DFT results

We ran r2SCAN+rVV10 on the band of the rock of SiH2 bonded to I and O (mixed with the twist of SiH2 bonded to I and O; skeletal bend at SiH2 bonded to I and O; one mode per cell) at the reacting site before the step O-SiH2I* + H2O → O-SiH2(OH)* + HI (earlier: SiH2I2 binds at O-H and loses I as HI) on hydroxylated α-cristobalite SiO$_2$(101) (single silanols, 4.9 OH/nm²) (cell area 1.6 nm²) (remark: such values missed their lab check in r2SCAN+rVV10) and found that its vibrational frequency in the harmonic approximation is 592 cm⁻¹ and its vibrational wavenumber in the harmonic approximation with hydrogen exchanged for deuterium is 440 cm⁻¹.
We ran LAK on r2SCAN geometries on a Ga atom (bonded to 4 O; 3.49 Å from the defect) at interstitial H (charge +1; as a hydroxyl; nearest metals Ga at 2.4 Å, Ga at 2.6 Å, In at 2.7 Å, In at 2.8 Å and In at 2.8 Å) in amorphous InGaZnO$_4$ (remark: such values missed their lab check; a learned potential made the glass) and found that its quadrupole interaction constant C_Q of the ⁷¹Ga nucleus is 18.5 MHz.
When a C atom (bonded to 3 H and Ga; C-Ga 1.96 Å) of intact adsorbed GaMe3 on clean (-111) face of HfO$_2$ in the monoclinic phase (surface coverage 0.76 nm⁻²) is calculated with PBEsol ΔSCF on r2SCAN+rVV10 geometries (remark: not checked against measurements), the E$_B$(C 1s) − E$_B$(C 1s, C bonded to 3 H and Ga in gas-phase GaMe3) is -1.22 eV.
We ran r2SCAN+rVV10//rev-vdW-DF2 on the reaction BI* → B* + I* on Mo(110) (remark: the same calculation in rev-vdW-DF2 missed its lab check; no saddle was found on the path) and found that its forward barrier on the proposed reaction coordinate, measured from the adsorbed reactant is 0.00 eV.
When a Zn–Zn defect pair (Zn$_\text{Si}$–Zn$_\text{Si}$) in Si (charge +1, spin 1/2, about C2h symmetry, nucleus: Si with 4 Si at 2.35 to 2.36 Å, 3.79 Å from the atom with the most spin, mean of 4 alike) is calculated with DD-PBE0 on HSE06 geometries (remark: probably depends on the cell's size; sensitive to the k-mesh), the net spin within the atom's Voronoi cell is 0.017 electrons.
When a C atom (bonded to 2 C and S, and to Ru of the surface) of intact adsorbed PhSH on bare Ru(0001) (coverage 0.99 per nm²) is calculated with RPBE ΔSCF on r2SCAN+rVV10 geometries (remark: its lab check passed, but had no case like this; at best metastable, as a reacted form is lower), the BE(C 1s) relative to the Fermi edge with single-line experimental calibration is 284.99 eV.
When the first transition state in the aqueous cleavage of the Ga-O bond of Ga(OH)2(H2O)-OIn(OH)2(H2O) (a cluster model of an oxide of In, Ga, Zn or Sn, such as IGZO or ITO) by oxalic acid (3 further explicit waters, etchant at 1 mol/L, a path on which the metal first binds the new group; at this point: Ga-O forms) is calculated with B3LYP-D4/C-PCM, the Ga(central)–O(leaving) bond length is 1.924 Å, the imaginary-mode frequency ν$_i$ (magnitude) is 72 cm⁻¹, the Ga-O distance (forming bond) is 2.537 Å and the angle between the incoming and leaving groups at the reaction center is 74 deg.
When the reaction Mo(C6H6)2 → C12H11Mo* + H* (by C-H scission, on the surface's metal atoms) on bare TiN(100) (1.16 nm² cell) is calculated with r2SCAN+rVV10 (remark: this method missed its lab check on barriers; a structure isn't fully relaxed), the saddle-point energy relative to the isolated reactants is 0.32 eV.
We ran rev-vdW-DF2 on SiHCH₂CHCH₂(a) → SiCH₂CHCH₂(a) + H(a) on CoSi(100)-Co/Si and found that its d$_{TS}$(Si-H), breaking bond is 2.25 Å, its rigid-slab imaginary frequency at the first-order saddle point, given as a positive number is 293 cm⁻¹, its transition-state net Bader charge of the adsorbate is 0.12 e and its zero-point energy contribution to the forward activation barrier is -0.04 eV.
When gaseous C2F5 (name: pentafluoroethyl radical) is calculated with PBE0-D3(BJ)//ωB97X-D3(BJ), the IP_ad is 9.30 eV.
When gaseous Zn(O2CH)2 (name: bis(formato)zinc) is calculated with ωB97X-D3(BJ), the zero-point vibrational energy is 1.303 eV.